formula, case, functional, remark, Ru 3d5/2 core-level binding energy relative to EF (calibrated against one experimental peak) [eV], Ru 3d5/2 chemical shift referenced to the substrate's own Ru 3d5/2 line [eV]
"Ru(0001)-p(2×2)-O (θ = 1/4, hcp sites)", "surface Ru atom (bonded to O and 9 Ru, and to O of the adsorbate; 0.9 Å below the adsorbate-free surface's top heavy atom) beside intact adsorbed Hf(MeCp)2Me(OMe), coverage 0.57 per nm²", RPBE ΔSCF on r²SCAN+rVV10 geometries, "its lab check passed, but had no case like this; at best metastable, as a reacted form is lower", 280.18, 0.19